First-principles data

| formula | space group | theory | optical reflectivity R at 450 nm [%] | optical reflectivity R at 550 nm [%] | optical reflectivity R at 633 nm [%] | optical reflectivity R at 650 nm [%] |
|---|---|---|---|---|---|---|
| CaLaZn4 | Immm | r2SCAN | 59 | 62 | 69 | 70 |
| La4Pd3Sn | Pmm2 | r2SCAN | 44 | 49 | 50 | 52 |
| Sc8P3Te3S | R-3m, rhombohedral | r2SCAN | 32 | 33 | 34 | 35 |
| Mg2Hf2Rh3 | R-3m | r2SCAN | 42 | 53 | 50 | 49 |
| Y6P5S | C2/m, monoclinic | r2SCAN | 33 | 33 | 33 | 33 |
| CaSc4Pd5 | P4/mmm, tetragonal | r2SCAN | 32 | 43 | 60 | 65 |
| ZrTiW | Imma | r2SCAN | 61 | 58 | 55 | 55 |
| YRhSi3 | I4mm | r2SCAN | 55 | 54 | 56 | 56 |
| Yb2CdGe2 | P4/mbm, tetragonal | r2SCAN | 45 | 40 | 47 | 48 |
| Li3Mg4Cu | P4/mmm, tetragonal | r2SCAN | 72 | 74 | 76 | 74 |
| Pd7As2Se2 | C2/m, monoclinic | r2SCAN | 47 | 50 | 56 | 57 |
| NpAu2Si2 | I4/mmm, tetragonal | r2SCAN | 48 | 51 | 50 | 50 |
| SrY2Ag3 | P4/mmm, tetragonal | r2SCAN | 36 | 35 | 50 | 55 |
| Ca3In2Ga3 | Cmcm, orthorhombic | r2SCAN | 60 | 59 | 59 | 58 |
| LaRh3Ge2 | Imma, orthorhombic | r2SCAN | 44 | 54 | 56 | 56 |
| YSbS | P4/nmm, tetragonal | r2SCAN | 41 | 38 | 45 | 48 |
| La7Ru2Ge2 | Imm2, orthorhombic | r2SCAN | 54 | 56 | 57 | 57 |
| Rh2FeSi | I4/mmm | r2SCAN | 56 | 52 | 48 | 48 |
| Ta2Rh4Zn3 | C2/m, monoclinic | r2SCAN | 53 | 53 | 54 | 54 |
| MgZr3Rh4 | R-3m, rhombohedral | r2SCAN | 44 | 38 | 40 | 42 |
| La2RhGa5 | Cmcm, orthorhombic | r2SCAN | 56 | 55 | 59 | 60 |
| SrCaPd5As2 | P4/mmm | r2SCAN | 45 | 48 | 50 | 50 |
| TiTaRh | C2/m, monoclinic | r2SCAN | 55 | 56 | 55 | 56 |
| Ti3Fe2Cu | P4/mmm, tetragonal | r2SCAN | 47 | 48 | 52 | 53 |